DFT results

Calculations on Ag4As4BaSr (I41/amd) with DFT-PBE yield a N(E) within ~0.4 eV of EF of 0.354 states/eV per atom and a formation energy referenced to the I4/mmm phases of BaAg2As2 and SrAg2As2 of 4.544 meV atom⁻¹. With DFT-PBEsol, we obtain for Al4TaTi (Imma) a N(E) within ~0.4 eV of EF of 0.474 states/eV per atom. Calculations on Ga2Th (P6/mmm) with r2SCAN+SOC (remark: doubtful) yield a N(E) within ~0.4 eV of EF of 0.252 states/eV per atom. Calculations on Sb substituting for Sn in AgCuNiSn (F-43m) (1 in 8) with DFT-PBEsol yield a N(E) within ~0.4 eV of EF of 0.400 states/eV per atom. Calculations on a neutral Ge-on-W antisite (next to 2 Ge and 8 Si) in GeNbSi5W2 (Cm) (27-atom cell) with DFT-PBE yield a N(E) within ~0.4 eV of EF of 0.253 states/eV per atom. Calculations on Al2AsInSr (P3m1) with rev-vdW-DF2 yield a N(E) within ~0.4 eV of EF of 0.379 states/eV per atom. Calculations on a substitutional N impurity at the O site (next to 2 Fe) in ClFeO3Sr2 (P4/nmm) (8.33% N) with DFT-PBE (remark: doubtful) yield a N(E) within ~0.4 eV of EF of 0.241 states/eV per atom and a spin polarization near the Fermi level of -33.76 %. Calculations on Zn2LaCP (P4mm) with DFT-PBE (remark: doubtful) yield a N(E) within ~0.4 eV of EF of 0.147 states/eV per atom. With PBE+D3(BJ), we obtain for a neutral Sn vacancy in α-SnO (P4/nmm) (under -0.75% of biaxial strain in the (001) plane, 32-atom cell) a N(E) within ~0.4 eV of EF of 0.115 states/eV per atom. Calculations on a substitutional Sb impurity at the Bi site in Laves phase Bi2Cs (Fd-3m) (1 in 16) with rev-vdW-DF2 (remark: doubtful) yield a N(E) within ~0.4 eV of EF of 0.357 states/eV per atom. Calculations on a neutral Te interstitial in MoTaTe4 (P-6m2) (24-atom cell) with r2SCAN+rVV10 yield a N(E) within ~0.4 eV of EF of 0.263 states/eV per atom. Calculations on Pd substituting for Co (next to 4 Si and 4 V) in Co3V2Si4 (P-3m1) (8.33% Pd) with DFT-PBE yield a N(E) within ~0.4 eV of EF of 0.511 states/eV per atom.